Simulation summary

Task: estimate the r2SCAN meta-GGA result for interstitial H in L12 Co3Ti (Pm-3m).
Answer: binding energy of one added H atom 0.07 eV, volume that one added H atom takes up 0.9 Å³ and change of the cell's net moment with one H atom added -1.01 μB

Task: estimate the r2SCAN with independent particles and HSE06's gap, at long wavelengths result for O4SiZr (I41/amd) (gap: HSE06, wavelength: 193, thickness: 500).
Answer: long-wave refractive index by independent particles 1.89 and long-wave birefringence by independent particles 0.058
Experimentally, it has a refractive index of 1.923 (zircon, white light) and a size of the birefringence of 0.055 (zircon, single crystal, visible).

Q: What does r2SCAN meta-GGA give for GaN: GaN with 1 C, 1 Mg and 1 H added, and 1 Ga and 2 N removed, structure a1cdfa?
A: The energy from the start is -0.59 eV.

Task: estimate the r2SCAN meta-GGA result for fluorite EuF2.
Answer: density 6.44 g/cm³, energy above competing phases -79 meV/atom and cohesive energy 5.40 eV/atom
Experimentally, EuF2 (Fm-3m) has a density of 6.495 g/cm³ (293 K).